[r2SCAN+rVV10 shifted to the HSE06 gap] ordered CsI0.2Br0.8 (Immm): refractive index extrapolated to infinite wavelength = 1.64, high-frequency dielectric constant ε_∞ = 2.69, real part of the complex refractive index at 589 nm = 1.67, birefringence Δn at long wavelengths = 0.001, 589 nm birefringence = 0.001, reciprocal dispersive power = 34
[r2SCAN shifted to the HSE06 gap] Na2Ni2NpS4 (C2/m): refractive index extrapolated to infinite wavelength = 2.75, high-frequency dielectric constant ε_∞ = 7.54, real part of the complex refractive index at 589 nm = 3.86, birefringence Δn at long wavelengths = 0.746, 589 nm birefringence = 2.283, direct absorption onset at α = 1 μm⁻¹ = 1.95 eV